DFT results

At the optB88-vdW//rev-vdW-DF2 level, Pt(CH2CHCH2)2 dissociation into Pt(CH2CHCH2) and CH2CHCH2 on the Si-terminated (011) surface of PtSi (lattice axes b < a < c) (remark: the same calculation in rev-vdW-DF2 missed its lab check) shows a forward activation barrier from the adsorbed reactant of 0.51 eV and a transition-state energy relative to the gas-phase reactant of -3.42 eV.
At the r2SCAN+rVV10//rev-vdW-DF2 level, the loss of one F atom from adsorbed SiF(CH3)2 to the Mo(110) surface, leaving Si(CH3)2* and F* (remark: the same calculation in rev-vdW-DF2 missed its lab check) shows a forward activation barrier from the adsorbed reactant of 0.55 eV.
At the r2SCAN+rVV10//rev-vdW-DF2 level, the reaction NH2N* → NH2* + N* on Hf/N-terminated HfN(100) (remark: the same calculation in rev-vdW-DF2 missed its lab check; the program warned about an electronic state) shows a forward activation barrier from the adsorbed reactant of 0.79 eV.
At the optB88-vdW//rev-vdW-DF2 level, the bond scission of adsorbed Al(C2H5)3I that gives Al(C2H5)2I* and C2H5* on the Al-terminated (110) surface of Al3Ta (remark: the same calculation in rev-vdW-DF2 missed its lab check; the saddle is mainly another motion than the bond's breaking) shows a forward activation barrier from the adsorbed reactant of 0.37 eV.
At the RPBE//rev-vdW-DF2 level, scission of surface-bound CCC into surface-bound C2 and a carbon adatom on Rh(111) (remark: the barrier may be too low, as DFT didn't follow the whole path) shows a forward activation barrier from the adsorbed reactant of 1.19 eV.
According to rev-vdW-DF2, the reaction SiC* → C* + Si* on Si-terminated tetragonal MoSi2(112) (remark: this method missed its lab check; the surface itself rearranges) has a forward activation barrier from the adsorbed reactant of 1.10 eV.
According to optB88-vdW//rev-vdW-DF2, the reaction TiCp(NH)Cl2* → TiCpNCl2* + H* on N/Ti-terminated TiN(100) (remark: the same calculation in rev-vdW-DF2 missed its lab check) has a forward activation barrier from the adsorbed reactant of 1.10 eV.
According to rev-vdW-DF2, the loss of one H atom from adsorbed SiHCl3 to the W(110) surface, leaving SiCl3* and H* (remark: this method missed its lab check; it probably has a faster way to split; the saddle is mainly another motion than the bond's breaking) has a forward activation barrier from the adsorbed reactant of 0.13 eV and a transition-state energy relative to the gas-phase reactant of -0.42 eV.
According to optB88-vdW//rev-vdW-DF2, dissociation of adsorbed AlCl3I into adsorbed AlCl3 and an adsorbed I atom on Al-terminated γ-TiAl(110) (remark: the same calculation in rev-vdW-DF2 missed its lab check) has a forward activation barrier from the adsorbed reactant of 0.76 eV.
According to optB88-vdW//rev-vdW-DF2, the reaction SiHCl2(a) → SiHCl(a) + Cl(a) on δ-Ni2Si(100), Ni termination, b < a < c axis convention (remark: the same calculation in rev-vdW-DF2 missed its lab check) has a forward activation barrier from the adsorbed reactant of 0.24 eV.
According to rev-vdW-DF2, the loss of one H atom from adsorbed CHNH to the Ru(10-15) surface, leaving HCN* and H* (remark: this method missed its lab check) has a forward activation barrier from the adsorbed reactant of 1.03 eV.
According to optB88-vdW//rev-vdW-DF2, scission of surface-bound CCHCH2CCCHC into surface-bound CHCCCH2CHC and a carbon adatom on Ir(111) (remark: the same calculation in rev-vdW-DF2 missed its lab check) has a forward activation barrier from the adsorbed reactant of 1.43 eV.